Simulation summary

Q: What does BEEF-vdW on rev-vdW-DF2 geometries give for an ordered monolayer of the alkyne C12H5F17 (R-C≡CH → RCC* + ½ H2, R = 1H,1H,2H,2H-perfluorodecyl) on bare Ni(111) (2.4 molecules per nm², 1 per cell) (remark: not checked against measurements; uncertain by about 0.2 μB)?
A: The coating-induced spin moment change of the ferromagnetic slab is -1.2 μB per molecule.

Q: What does r2SCAN+rVV10 on rev-vdW-DF2 geometries give for an ordered monolayer of the thiol C12H26S (R-SH → RS* + ½ H2, R = dodecyl) on pristine (0001) facet of Co (molecules packed at 3.81 per nm², 1 to a cell) (remark: not checked against measurements; uncertain by about 0.2 μB)?
A: The coating-induced spin moment change of the ferromagnetic slab is 0.1 μB per molecule.